Calculated properties

[DFT-HSE06] hexagonal lanthanum sesquioxide, substitutional N on the O site, most stable geometry for each charge state (remark: the supercell may bias an open shell's anisotropy; its two charges lie on unlike sites or axes; not checked against measurements): CTL (0/-1) referenced to the valence band edge, cell volume changed hydrostatically by -1.5% = 2.313 eV, CTL (0/-1) referenced to the valence band edge, cell volume changed hydrostatically by +1.5% = 2.316 eV, CTL (0/-1) referenced to the valence band edge, -2% in-plane biaxial strain on (001) = 2.347 eV, CTL (0/-1) referenced to the valence band edge, +2% in-plane biaxial strain on (001) = 2.170 eV, CTL (0/-1) referenced to the valence band edge at -1% strain, uniaxial loading along [100] = 2.287 eV, CTL (0/-1) referenced to the valence band edge at +1% strain, uniaxial loading along [100] = 2.294 eV